DFT results

monoclinic TlCoInCl6 (C2, no. 5) was studied in r2SCAN+U+rVV10, where its ⟨q_Bader⟩(Tl) equals 0.80 e, its ⟨q_Bader⟩(Co) equals 1.28 e, its ⟨q_Bader⟩(In) equals 1.75 e and its ⟨q_Bader⟩(Cl) equals -0.64 e.